First-principles data

With derived from HSE06, and from the study of doping limits (r²SCAN+rVV10, against HSE06's band edges), we obtain for AgGa5S8 (space group P-4) a span between the two doping limits of 0.75 eV.
Calculations on IrAsTe (space group P2_13) with derived from HSE06, and from the study of doping limits (r²SCAN+rVV10, against HSE06's band edges) yield a span between the two doping limits of 1.19 eV.
With derived from HSE06, and from the study of doping limits (r²SCAN, against HSE06's band edges), we obtain for Li2MgSiTe3Se (space group Pc) a span between the two doping limits of 0.74 eV.
With derived from HSE06, and from the study of doping limits (r²SCAN+rVV10, against HSE06's band edges), we obtain for CsK7Si8 (space group Pa-3) a span between the two doping limits of 0.50 eV.
Calculations on ZnIn10Al8SiP20 (space group P1) with derived from HSE06, and from the study of doping limits (r²SCAN+rVV10, against HSE06's band edges) yield a span between the two doping limits of 0.65 eV.
With derived from HSE06, and from the study of doping limits (r²SCAN+rVV10, against HSE06's band edges), we obtain for K27NaLi4Si32 (space group R3) a span between the two doping limits of 0.51 eV.
Calculations on Zn3Al2GeSe8 (space group P-4) with derived from HSE06, and from the study of doping limits (r²SCAN+rVV10, against HSE06's band edges) yield a span between the two doping limits of 0.91 eV.
With derived from HSE06, and from the study of doping limits (r²SCAN, against HSE06's band edges), we obtain for Li6CdGe3Te2Se4S4 (space group C2) a span between the two doping limits of 0.62 eV.
Calculations on NaMgZnAlTe4 (space group Pc) with derived from HSE06, and from the study of doping limits (r²SCAN, against HSE06's band edges) yield a span between the two doping limits of 1.09 eV.
With derived from HSE06, and from the study of doping limits (r²SCAN, against HSE06's band edges), we obtain for ZnGaZrN3 (space group P63mc) a span between the two doping limits of 0.74 eV.
Calculations on NaLiAl3SbTe4 (space group P1) with derived from HSE06, and from the study of doping limits (r²SCAN+rVV10, against HSE06's band edges) yield a span between the two doping limits of 0.82 eV.
With derived from HSE06, and from the study of doping limits (r²SCAN+rVV10, against HSE06's band edges), we obtain for ZnIn8Al6SiP16 (space group P-4) a span between the two doping limits of 0.40 eV.
With derived from HSE06, and from the study of doping limits (r²SCAN+rVV10, against HSE06's band edges), we obtain for SbSBr (antimony sulfobromide) (space group Pnma) a span between the two doping limits of 1.42 eV.
Calculations on DyCuO2 (space group P63/mmc) with derived from HSE06, and from the study of doping limits (r²SCAN, against HSE06's band edges) yield a span between the two doping limits of 2.16 eV.
With derived from HSE06, and from the study of doping limits (r²SCAN, against HSE06's band edges), we obtain for Tl2HfO3 (space group Pnma) a span between the two doping limits of 1.74 eV.
Calculations on CsCdZn3Ga3Al2Te3Se9 (space group P1) with derived from HSE06, and from the study of doping limits (r²SCAN+rVV10, against HSE06's band edges) yield a span between the two doping limits of 0.58 eV.